DFT results

Ag substitutional at the In site of freestanding single-layer InSe was studied in r2SCAN+rVV10 (remark: such values missed their lab check), where its acceptor level (0/1−) above Ev equals 1.36 eV, its acceptor level (0/1−) below Ec equals 0.71 eV, its (0/-1) charge transition level relative to the vacuum level equals -4.91 eV, its double acceptor level (1−/2−) above Ev equals 2.08 eV, its double acceptor level (1−/2−) below Ec equals -0.01 eV and its (-1/-2) charge transition level relative to the vacuum level equals -4.19 eV.

freestanding monolayer 2H-MoTe2 with OH at the Te site was studied in dielectric-dependent range-separated hybrid r2SCAN (remark: the same atoms are lower as another defect; such values missed their lab check), where its donor level (1+/0) above Ev equals 1.12 eV, its donor level (1+/0) below Ec equals 0.79 eV, its (+1/0) charge transition level relative to the vacuum level equals -4.28 eV, its acceptor level (0/1−) above Ev equals 1.58 eV, its acceptor level (0/1−) below Ec equals 0.33 eV and its (0/-1) charge transition level relative to the vacuum level equals -3.82 eV.

Within DD-RSH-CAM, a substitutional Rh impurity at the B site in h-BN (remark: less sure for a partly filled d or f shell; a charge may not be stable) is found to have a double donor level (2+/1+) above Ev of 0.02 eV and a double donor level (2+/1+) below Ec of 6.71 eV.

an Sb atom dissolved interstitially in amorphous Al2O3 (most stable site in each amorphous cell, cell-averaged) was studied in r2SCAN meta-GGA (remark: not checked against measurements; a learned potential made the glass; charge or spin leaves the guest in some cells; an electronic state is unsure; inside a band), where its transition level (4+/3+) above Ev equals -0.37 eV.

The Au-Al pair (Au(Si)–Al(Si)) in diamond cubic Si (total magnetic moment 2 μB for q = 0 and 1 μB for q = -1) was studied in r2SCAN meta-GGA (remark: the spin is unsure; this method missed its lab check), where its acceptor level (0/1−) above Ev equals 0.42 eV and its acceptor level (0/1−) below Ec equals 0.36 eV.

Within G₀W₀@r2SCAN + r2SCAN relaxation energies, a substitutional Y impurity at the Be site in wurtzite BeO in P63mc (remark: less sure for a partly filled d or f shell; the host's gap may be too narrow; not converged with the cell's size; not checked against measurements) is found to have an acceptor level (0/1−) above Ev of 9.18 eV.

A substitutional Sb impurity at the N site in beta-Si3N4 in P63/m (N sublattice position coordinated by 3 Si atoms, mean separation 1.74 Å, total spin magnetization 0 μB (charge state 0), 1 μB (charge state -1)) was studied in DD-r2SCAN (remark: it has rearranged away from the named sites; one charge is never the lowest (negative U)), where its acceptor level (0/1−) above Ev equals 5.49 eV and its acceptor level (0/1−) below Ec equals 1.47 eV.

A substitutional Pb impurity at the W site in tungstenite (WS2) in P63/mmc was studied in HSE06 hybrid DFT (remark: spin-orbit coupling matters here, and is left out), where its double acceptor level (1−/2−) above Ev equals 1.07 eV and its double acceptor level (1−/2−) below Ec equals 0.52 eV.

The H-Cl pair (H(i)–Cl(O)) in baddeleyite (ZrO2) (lowest-energy configuration for each charge state) was studied in HSE06 hybrid DFT (remark: not checked against measurements), where its acceptor level (0/1−) above Ev equals 4.96 eV, its dε(0/-1)/dP, referenced to the VBM equals 11 meV/GPa and its linear pressure coefficient of E_CBM − ε(0/-1) equals -15 meV/GPa.

Within HSE06 hybrid DFT, In on Hf's site in monoclinic HfO2 in P21/c (net spin 2 μB at charge +1 and 1 μB at charge 0) (remark: the same atoms are lower as another defect; the host itself traps this carrier about as well) is found to have a donor level (1+/0) above Ev of 0.37 eV and a donor level (1+/0) below Ec of 5.35 eV.

Within HSE06 hybrid DFT, substitutional Ag in diamond (C) (lowest-energy configuration for each charge state) (remark: the spin is unsure) is found to have an acceptor level (0/1−) above Ev of 3.37 eV, a dε(0/-1)/dP, referenced to the VBM of 3 meV/GPa and a linear pressure coefficient of E_CBM − ε(0/-1) of 2 meV/GPa.

A substitutional C impurity at the O site in monoclinic Ga2O3 (4i lattice site, nearest-neighbour shell of 3 Ga atoms, mean separation 1.87 Å) was studied in r2SCAN with HSE06 band edges (remark: a charge may not be stable; the host's gap may be too narrow), where its triple donor level (3+/2+) above Ev equals 1.77 eV, its triple donor level (3+/2+) below Ec equals 2.42 eV, its double donor level (2+/1+) above Ev equals 1.84 eV, its double donor level (2+/1+) below Ec equals 2.36 eV, its donor level (1+/0) above Ev equals 1.96 eV and its donor level (1+/0) below Ec equals 2.24 eV.

Within HSE06 hybrid DFT, the nitrogen-on-oxygen substitutional defect in amorphous indium-gallium-zinc oxide (In:Ga:Zn molar ratio of 3:1:1) (site: O, original neighbors: Zn 1.96 Å, Zn 2.06 Å, In 2.08 Å, Zn 2.14 Å) (remark: a learned potential made the glass; not checked against measurements, and a related check on crystals missed; one site in one model) is found to have a transition level (1+/1−) above Ev of 2.10 eV.

Within G₀W₀@r2SCAN + r2SCAN relaxation energies, Fe on B's site in cubic BAs in F-43m (remark: less sure for a partly filled d or f shell; not converged with the cell's size; not checked against measurements) is found to have a donor level (1+/0) above Ev of 0.66 eV.

Within DD-r2SCAN, a Zn vacancy in B4 ZnO (lowest-energy configuration for each charge state) (remark: not checked against measurements) is found to have an acceptor level (0/1−) above Ev of 1.25 eV, a dε(0/-1)/dP, referenced to the VBM of -13 meV/GPa and a linear pressure coefficient of E_CBM − ε(0/-1) of 29 meV/GPa.

Within PBEsol on r2SCAN geometries, an extra Cu atom in amorphous GeSe (mean over cells' lowest sites) (remark: not checked against measurements; a learned potential made the glass) is found to have a transition level (1+/1−) above Ev of 0.42 eV.